DFT results

monoclinic MoReS8VW (No. 8); MACE-MPA-0 (machine-learned potential) (remark: doubtful: it includes the strain energy of another functional's geometry); E_form -0.7 eV/atom
orthorhombic ordered Mg0.5Zn1.5LaGa2 (No. 21), Si_{Ga} (site 2 of 3), 1/12 substitution; PET-MAD-S 1.6 (machine-learned potential); energy of substitution 0.3 eV
triclinic CKN6O2 (No. 2), (010) surface plane, thickness t = 12.1 Å; HSE; ionization energy 7.5 eV
tetragonal IrRhW2 (No. 139); r²SCAN; cell length a 3.888 angstrom; cell length c 7.806 angstrom